Simulation summary

clean (-111) face of HfO2 in the monoclinic phase, N atom (in C4H12NSi; bonded to H, C and Si, and to Hf of the surface) of reacted SiH2(NHtBu)2 (split into C4H12NSi (on Hf and O) and C4H10N (on Hf)), coverage 0.76 per nm² / r2SCAN on r2SCAN+rVV10 geometries (remark: other products may be lower) / ground-state q_Bader(N): -1.56 e / Bader atomic charge q(N) in the core-hole final state, hole charge counted: -1.38 e / increase in the adsorbate's Bader electron population with the core hole (an overestimate of the charge transfer): 0.18
β-silicon nitride, silicon-site boron, charge -1 / r2SCAN meta-GGA / N Bader charge (one atom, 3.4 Å from the defect center): -2.32 e
wurtzite aluminum nitride (#186), defect pair of aluminum-site silicon and aluminum-site boron, charge +1 / r2SCAN meta-GGA / N Bader charge (one atom, 1.2 Å from the defect center): -2.27 e / avg. Bader charge (2 N sites, 2.2 Å from defect center): -2.35 e / avg. Bader charge (2 N sites, 2.4 Å from defect center): -2.38 e / avg. Bader charge (2 Al sites, 2.5 Å from defect center): 2.40 e / Al Bader charge (one atom, 2.7 Å from the defect center): 2.40 e / N Bader charge (one atom, 3.0 Å from the defect center): -2.34 e
Si2N2O (Cmc21), N on O's site next to a vacancy of O, charge -1 / r2SCAN meta-GGA / N Bader charge (one atom, 1.7 Å from the defect center): -2.22 e / avg. Bader charge (2 Si sites, 1.8 Å from defect center): 2.29 e / avg. Bader charge (2 N sites, 2.2 Å from defect center): -2.30 e / avg. Bader charge (2 Si sites, 2.3 Å from defect center): 3.08 e / avg. Bader charge (2 N sites, 2.6 Å from defect center): -2.30 e / avg. Bader charge (2 N sites, 3.4 Å from defect center): -2.31 e
wurtzite GaN (P63mc), interstitial O, charge 0 / r2SCAN meta-GGA / N Bader charge (one atom, 1.5 Å from the defect center): -0.96 e / Ga Bader charge (one atom, 1.8 Å from the defect center): 1.68 e / Ga Bader charge (one atom, 1.9 Å from the defect center): 1.71 e / N Bader charge (one atom, 2.4 Å from the defect center): -1.60 e / avg. Bader charge (2 Ga sites, 2.7 Å from defect center): 1.62 e / avg. Bader charge (2 N sites, 2.8 Å from defect center): -1.60 e
2H-MoS2 (P63/mmc), F on S's site next to N on S's site, 2H polytype, at the measured lattice, charge 0, atom: N with 3 Mo at 1.97 to 1.98 Å and 1 F at 2.41 Å, part of the defect / r2SCAN meta-GGA / N Bader charge q (ground state): -1.15 e
uncovered (110) face of molybdenum, N atom (bonded to 2 H, and to 2 Mo of the surface) of intact adsorbed NH2, coverage 0.89 per nm² / r2SCAN on r2SCAN+rVV10 geometries / ground-state q_Bader(N): -1.35 e / Bader atomic charge q(N) in the core-hole final state, hole charge counted: -1.40 e / increase in the adsorbate's Bader electron population with the core hole (an overestimate of the charge transfer): 0.51
BN (boron nitride) (#216), nitrogen-on-boron antisite, charge +2 / r2SCAN meta-GGA / N Bader charge (one atom, 0.0 Å from the defect center): 0.09 e / avg. Bader charge (4 N sites, 1.5 Å from defect center): -1.34 e / avg. Bader charge (11 B sites, 2.6 Å from defect center): 2.20 e
Si(100)-(2×1), with one H on each dimer atom, N atom (in C9H24HfN3; bonded to 2 C and Hf; one of 3 alike) of the adsorbed product of the step Si-H* + Hf(NEtMe)4 → Si-Hf(NEtMe)3* + HNEtMe, coverage 0.85 per nm² / r2SCAN on r2SCAN+rVV10 geometries (remark: the product may have lower forms) / ground-state q_Bader(N): -1.29 e / Bader atomic charge q(N) in the core-hole final state, hole charge counted: -1.20 e / increase in the adsorbate's Bader electron population with the core hole (an overestimate of the charge transfer): 0.20 / spread of the N 1s initial-state shifts across like atoms (highest minus lowest): 0.07 eV
clean (100) surface of TiN, N atom (bonded to 2 C and Zr) of intact adsorbed Zr(NMe2)4, coverage 0.86 per nm² / r2SCAN on r2SCAN+rVV10 geometries (remark: the hole is probably overscreened in this small cell; a charge-transfer final state, so the main line may lie higher) / Bader atomic charge q(N) in the core-hole final state, hole charge counted: -1.19 e / increase in the adsorbate's Bader electron population with the core hole (an overestimate of the charge transfer): 0.76
amorphous Al2O3 with 7.2 F per nm², N atom (bonded to 2 C and Si, and to Al of the surface) of intact adsorbed SiH3(NiPr2), coverage 0.90 per nm² / r2SCAN on r2SCAN+rVV10 geometries (remark: one small patch, and a learned potential made the glass; the surface is metastable, as it has a lower form; a bond of the surface opens) / ground-state q_Bader(N): -1.55 e / Bader atomic charge q(N) in the core-hole final state, hole charge counted: -1.34 e / increase in the adsorbate's Bader electron population with the core hole (an overestimate of the charge transfer): 0.12
bare RuAl(110), N atom (bonded to 2 C and Si) of intact adsorbed SiH3(NiPr2), coverage 1.00 per nm² / r2SCAN on r2SCAN+rVV10 geometries (remark: at best metastable, as a reacted form is lower) / ground-state q_Bader(N): -1.55 e / Bader atomic charge q(N) in the core-hole final state, hole charge counted: -1.35 e / increase in the adsorbate's Bader electron population with the core hole (an overestimate of the charge transfer): 0.36
clean, distorted cubic TaN(100) surface, surface N atom (bonded to 4 Ta, and to Si of the adsorbate; 0.3 Å above the adsorbate-free surface's top heavy atom) beside reacted SiHMe3 (split into C3H9Si (on N) and H (on Ta)), coverage 0.65 per nm² / r2SCAN on r2SCAN+rVV10 geometries (remark: the thin slab distorts; the surface is metastable, as it has a lower form; other products may be lower) / ground-state q_Bader(N): -1.88 e / Bader atomic charge q(N) in the core-hole final state, hole charge counted: -1.55 e
Ru(0001) with 1 ML of H in fcc sites, N atom (bonded to 2 C) of intact adsorbed 1,2,4-triazole, coverage 0.99 per nm² / r2SCAN on r2SCAN+rVV10 geometries (remark: a charge-transfer final state, so the main line may lie higher) / Bader atomic charge q(N) in the core-hole final state, hole charge counted: -1.16 e / increase in the adsorbate's Bader electron population with the core hole (an overestimate of the charge transfer): 0.59
silanol-terminated SiO2 (α-cristobalite, (101) face) with 4.9 single ≡Si–OH sites per nm², N atom (in Cl2H2HfN; bonded to 2 H and Hf; accepting an H bond from O) of the adsorbed product of the step O-HfCl3* + NH3 → O-HfCl2(NH2)* + HCl (earlier: HfCl4 binds at O-H and loses Cl as HCl), coverage 0.61 per nm² / r2SCAN on r2SCAN+rVV10 geometries (remark: the product may have lower forms) / ground-state q_Bader(N): -1.41 e / Bader atomic charge q(N) in the core-hole final state, hole charge counted: -1.27 e / increase in the adsorbate's Bader electron population with the core hole (an overestimate of the charge transfer): 0.17